[HSE06] WPt6In (space group P4/mmm), neutral Pt(W) center, supercell size: 32 atoms: density of states within about 0.4 eV of the Fermi level = 0.397 states/eV per atom
[PBEsol] (11-20)-oriented Sc4Ru2PdGa surface (space group R-3m), film thickness 11.4 Å: work function = 3.86 eV